Computed values

r2SCAN ΔSCF on r2SCAN+rVV10 geometries predicts that a Hf atom (bonded to 4 Cl, and to 2 O of the surface) of intact adsorbed HfCl4 on amorphous HfO2 with a surface OH density of 6.7 nm⁻² (surface concentration Γ = 0.84 nm⁻²) (remark: its lab check passed, but had no case like this; one small patch, and a learned potential made the glass; less sure for a transition metal in a compound) has a ΔBE(Hf 4f7/2) vs. the substrate peak of 1.24 eV, a Hf 4f7/2 XPS shift due to initial-state effects, measured from the substrate's own peak of 1.03 eV and a core-hole screening contribution to the Hf 4f7/2 BE shift relative to the substrate signal of 0.21 eV.